Calculated properties

Within LDA, Co4Ni6CuRu [I4/mmm, no. 139] (remark: doubtful: it includes the strain energy of another functional's geometry) is found to have an energy relative to the composition-weighted average of Co2Ni3Cu and Co2Ni3Ru in their P4/mmm forms of 40.64 meV/atom.